Simulation summary

With MACE-MPA-0+D3(BJ) (machine-learned potential), we obtain for Na3OCl (Pm-3m) (+1% biaxial strain in the (001) plane) a strain energy per atom of 0.833 meV per atom and a half-trace of the in-plane stress tensor (compression negative) of 0.711 GPa.
With PET-OMat-S (machine-learned potential), we obtain for MgZnO$_2$ (R$\bar{3}$m) (remark: without LO-TO splitting) a highest phonon wavenumber at q = 0 (without LO–TO splitting) of 521 1/cm.
Calculations on InGaSe2 (R3m) (-1.6% biaxial strain in the (0001) plane) with PBE0@PBE yield a computed energy band gap of 1.77 eV.
Calculations on Sc$_3$InYN$_5$ (R3m) with SevenNet-0 (machine-learned potential) yield a lowest Γ-point phonon frequency excluding acoustic modes (imaginary reported as negative) of 81.67 1/cm.
Calculations on HfSiC$_2$ (P3m1) with PBEsol yield a cell length a of 3.307 angstrom, a lattice parameter c of 21.90 angstrom, a ρ$_{calc}$ of 7.386 g/cc and an avg. NN distance r$_{NN}$ of 1.971 angstrom.
Calculations on In$_3$Ga$_5$Te$_3$Se$_5$ (P3m1) (+1.5% biaxial strain in the (0001) plane) with PBE+D3(BJ) yield a strain energy per atom of 2.539 meV per atom and a half-trace of the in-plane stress tensor (compression negative) of 1.060 GPa.
With PBE+U, we obtain for Na$_2$NiP$_2$O$_7$ (C2/c) a magnetic moment per atom of 0.17 μB/atom.
Calculations on Hf$_2$Si$_3$C$_5$ (R3m) with PBE yield a formation energy per atom of -0.08 eV atom⁻¹.